Simulation summary

Formula	Symmetry	Method	Average Bi-site bond length (4 nearest neighbors) [angstrom]
ordered In₀.₅AlGa₀.₅AsBi	Cm	r²SCAN	2.741